Computed values

1. exchange equilibrium [MoO4]^2- + H3PO4 <=> [MoO3(HPO4)]^2- + H2O in aqueous medium, ligand, in any protonation state: phosphate: r2SCAN-D4/SMD//B3LYP-D4 with no outer waters (remark: not checked against measurements, and ωB97M-V/SMD's mean absolute error on binding constants is 9.3 log units) log K at 25 °C 8.6